{"formula": "PtCaP", "sg": "P-6m2", "case": "(11-20) face, thickness t = 22.1 Å", "xc": "HISS", "computed band gap [eV]": 0.00}
{"formula": "PtIr9W2", "sg": "P4/mmm", "case": "neutral missing tungsten atom, 48-atom host supercell, chemical potentials taken from the elemental phases", "xc": "r2SCAN", "formation energy [eV]": 3.17}
{"formula": "In2PSb", "sg": "P21/m", "case": "(010) surface, 11.0 Å film", "xc": "WC", "work function [eV]": 4.24}
{"formula": "FeCoNi4S8", "sg": "I-4m2", "xc": "r2SCAN", "lattice constant a [Å]": 6.599, "lattice constant c [Å]": 9.320}
{"formula": "ordered In0.5Ga1.5NSb", "sg": "C2", "case": "cadmium at the indium position, site fraction 1/4", "xc": "GAM", "density of states within about 0.4 eV of the Fermi level [states/eV per atom]": 0.201}
{"formula": "MoEuO4", "sg": "I41/a", "case": "(001) face, thickness t = 11.5 Å", "xc": "HSE06", "computed band gap [eV]": 0.68}
{"formula": "Zn3Ag4", "sg": "P6/mmm", "xc": "HISS", "bulk modulus [GPa]": 86}
{"formula": "ordered Na0.5Li0.5AlSe2", "sg": "I-4", "xc": "TASK", "electron effective mass [electron masses]": 0.55}
{"formula": "inverse Heusler CoFe2Ge", "case": "(110) face, thickness t = 6.0 Å", "xc": "r2SCAN", "work function [eV]": 4.62}
{"formula": "ZnSc6Te2", "sg": "P-62m", "case": "(10-10) face, thickness t = 20.0 Å", "xc": "r2SCAN", "density of states within about 0.2 eV of the Fermi level [states/eV per atom]": 1.075}
{"formula": "GaFeMn2C", "sg": "P4/mmm", "case": "neutral missing iron atom, 30-site supercell", "xc": "r2SCAN", "density of states within about 0.4 eV of the Fermi level [states/eV per atom]": 0.447, "spin polarisation near the Fermi level [%]": -26.42, "net spin moment of the cell [μB]": 48.74, "largest spin moment on one atom [μB]": 3.229}
{"formula": "MoTaSSe3", "sg": "P3m1", "case": "antimony at the sulfur position (next to 3 Mo), site fraction 1/6", "xc": "r²SCAN+D3(BJ)", "substitution energy [eV]": 2.28}
{"formula": "PbGe2F6", "sg": "C2/m", "case": "(010) face, thickness t = 13.9 Å", "xc": "PBEsol", "electron affinity [eV]": 2.47}
{"formula": "ilmenite-type TiZnO3", "sg": "R-3", "case": "(10-11) face, thickness t = 8.4 Å", "xc": "HISS", "electron affinity [eV]": 3.04}
{"formula": "RbK3Na2As2", "sg": "P3m1", "case": "neutral H interstitial, 32-atom cell", "xc": "PBEsol+D3", "remark": "doubtful", "net spin moment of the cell [μB]": 0.398, "largest spin moment on one atom [μB]": 0.027}
{"formula": "GeI2", "sg": "R-3m", "case": "two-dimensional (2D) nanosheet, 3L", "xc": "r2SCAN", "ionization energy [eV]": 5.93}